First-principles data

Q: What does r2SCAN on r2SCAN+rVV10 geometries give for a W atom (bonded to 6 C) of intact adsorbed W(CO)6 on bare monoclinic ZrO2(-111) (coverage 0.75 per nm²)?
A: The ground-state partial charge on W from Bader analysis is 1.59 e, the q_Bader(W) with the core hole (hole charge included) is 1.30 e and the increase in the adsorbate's Bader electron population with the core hole (an overestimate of the charge transfer) is 0.17.

Q: What does r2SCAN+rVV10 give for the etch step (*Si)3Si(OH) + H2O(g) + H2O(g) → (*Si)2Si(OH)2 + *SiH + H2O(g) (H2O breaking the Si-Si back bond, with a second H2O as the proton's relay) on Si(111) surface with each topmost Si atom capped by a single OH (1.15 nm² cell) (remark: this method missed its lab check on barriers; a barrierless path may exist; a higher saddle may lie on the way; the saddle covers only a later part of the step)?
A: The forward barrier from the adsorbed state is 2.41 eV and the relative TS energy (separated reactants = 0) is 0.66 eV.

Q: What does r2SCAN+rVV10 give for a gain peak (mostly the bend of OH bonded to Si; the higher in wavenumber of 2 such) in the infrared difference spectrum (after less before, reacting groups only, field normal to the surface, 20 cm-1 line width) of the step O-H* + SiMe3(NEt2) → O-SiMe2(NEt2)* + CH4 on α-cristobalite SiO2(101) surface with 4.9 single silanol groups per nm² (1.6 nm² cell) (remark: not checked against measurements; the product may have lower forms)?
A: The increase in infrared intensity per cell (equivalent single line of the same height) is 72 km/mol.

Q: What does r2SCAN+rVV10 give for Ga-substituted rutile TiO2 (8-f.u. supercell, 2 Ga_Ti, 1 oxygen vacancy) (lowest arrangement found, (110) film clamped to the lattice of SnO2, space group P1, the ideal rutile cell's axes a ≤ b) (remark: not checked against measurements; for one orientation of the dopants; the film keeps a shear from its dopants' order)?
A: The unit cell parameter a is 4.543 Å, the b-axis length is 4.584 Å and the c is 3.201 Å.

Task: estimate the HSE06 (partly with r2SCAN force constants) + T-matrix result for Si(N) in c-boron nitride (charge +2, 3 unpaired electrons) (remark: not checked against measurements; the defect's scattering is probably a little low; a charged defect's resonance can depend on the cell's size; leaves out scattering by the defect's spin or reorientation; from a small supercell, whose images affect the defect strongly).
Answer: lowest resonance frequency of phonon scattering from scattering phase shifts, sharp and broad resonances alike 9.8 THz

Task: estimate the r2SCAN meta-GGA result for an H interstitial near the Al2SiO5/GaN(0001) interface (2.8 Å into the amorphous Al2SiO5 from interface 2, the N face, (000-1), of GaN against Al2SiO5, bonded to 1 O at charge +1, bonded to 1 Al at charge -1) (remark: one site in one model; a metastable level in HSE06; its depth differs with its charge; the same calculation in HSE06 missed its lab check).
Answer: thermodynamic charge-state transition energy (0/-1) from the valence band top of GaN 0.26 eV

Q: What does r2SCAN meta-GGA give for the (100) surface of AlP (F-43m) (19.2 Å slab, relaxed in the 1×1 cell, cut between atomic planes 1.37 Å apart, with Al outermost on one side and P on the other, on the side cut with Al outermost, for the outermost Al atom) (remark: may depend on the slab's thickness)?
A: The outward displacement from the ideal bulk position is 0.02 Å, the displacement parallel to the surface from the ideal bulk site is 0.01 Å, the q_Bader is 1.10 e, the nearest Al–P separation is 2.38 Å and the atomic magnetic moment is 0.16 μB.

Q: What does HSE06 hybrid DFT give for a C vacancy near the nitrided SiO2/4H-SiC interfaces on both polar faces (0.8 Å into the 4H-SiC from interface 2, the C face, (000-1), of 4H-SiC against nitrided SiO2, at a site bonded to 1 O + 3 Si) (remark: one site in one model; one charge is only metastable; this method missed its lab check)?
A: The trap energy E_T − E_V for the -1/-2 transition, with respect to the a-SiO2 valence band is 5.70 eV and the (-1/-2) charge transition level below the CBM of amorphous SiO2 is 1.77 eV.

Task: estimate the rev-vdW-DF2 on r2SCAN+rVV10 geometries result for the reaction Zn-O + H2 → Zn-H + H-O of one molecule with one Zn-O bond in amorphous phase of InGaZnO4 (at the bond with the lowest transition state found) (remark: barely checked against measurements; a learned potential made the glass; probably about 0.2 eV too low, to judge by coupled cluster on molecules; the search is unsure in glasses with a metal; reducing the cations instead may be far more favourable).
Answer: E_a (from the molecule's lowest state next to the bond) 0.81 eV

Task: estimate the LAK on r2SCAN geometries result for orthorhombic Pmc2₁ MgZnO2 with Hf at 2.6×10²¹ cm⁻³ on 12.5% of Mg sites (ordered alloy, periodic array of neutral dopants, at the undoped r2SCAN lattice, site symmetry m, no spin-orbit coupling) (remark: not checked against measurements; the host is distorted throughout the cell).
Answer: shift caused by doping in the lowest of the levels split from the top of the valence band -0.428 eV, Bloch spectral weight of the lowest level of the split VBM 31 %, E_v(doped) − E_v(undoped) for the second-lowest sublevel of the split edge -0.029 eV and weight of the second-lowest split VBM level in the spectral function 43 %

Task: estimate the r2SCAN meta-GGA result for cadmium(II) selenide (P63mc, No. 186) (wurtzite structure, in shear on (0001) along [1-100], other stresses relaxed).
Answer: volume strain ε_V under 21% applied shear strain -2.3 %, volume strain ε_V under 24.5% applied shear strain -3.3 %, volume strain ε_V under 28% applied shear strain -4.5 %, volume strain ε_V under 31.5% applied shear strain -5.7 % and volume strain ε_V under 35% applied shear strain -6.9 %

Task: estimate the ωB97M-V/C-PCM//B3LYP-D4 with no outer waters and a literature proton hydration energy result for the reaction [Fe(C4H4O6)(H2O)3] + H2O ⇌ [Fe(C4H4O6)(OH)(H2O)3]⁻ + H⁺ in aqueous solution (ligand, in any protonation state: L-tartrate) (remark: the same calculation in ωB97M-V/SMD missed its lab check).
Answer: −log₁₀ K_a (T = 25 °C) 10.3

Q: What does r2SCAN+rVV10 give for the reaction NH3(g) + H* → NH2* + H2(g) (exchange with a surface group; the molecule's H atom bonds to the surface group's H atom, and the rest of the molecule stays on the surface) at a surface In atom on otherwise clean (11-20)-oriented InN surface (1.40 nm² cell) (remark: the saddle covers only a later part of the step)?
A: The zero-point energy correction to the activation energy from the adsorbed state is -0.17 eV and the ZPE(TS) − ZPE(separated reactants) is -0.05 eV.

Task: estimate the HISS result for an O vacancy near the interface in ZrO2/SiO2/Si(001) (0.4 Å into the amorphous SiO2 from interface 3, the second interface of SiO2 with ZrO2, at a site bonded to 1 Si + 2 Zr) (remark: one site in one model; one charge is only metastable; not converged with the cell's size; the same calculation in HSE06 missed its lab check).
Answer: ε(+1/0) − E_VBM, Si -0.82 eV

Task: estimate the r2SCAN+rVV10 result for SiH2(NHtBu)2 adsorbed on W(110), with half a layer of O in threefold hollows (2×1) (coverage 0.59 per nm², intact) (remark: at best metastable, as a reacted form is lower in r2SCAN+rVV10).
Answer: length of the shortest adsorbate-to-surface H-W bond 1.91 Å, closest H···O hydrogen-bonding contact, adsorbate N-H as donor 2.03 Å, largest change in Si-H bond length on adsorption 0.114 Å, largest change in C-N bond length on adsorption 0.026 Å and largest change in Si-N bond length on adsorption -0.022 Å

Q: What does PBE0-D3(BJ)/SMD//B3LYP-D4 give for H2O + Si(OH)3(SiF3) → SiHF3 + Si(OH)4 (in water) (undissociated molecules at 1 mol/L in pure water, no explicit solvent) (remark: checked against only a few measurements)?
A: The Gibbs free energy change for the reaction at 25 °C is -120.6 kJ mol⁻¹.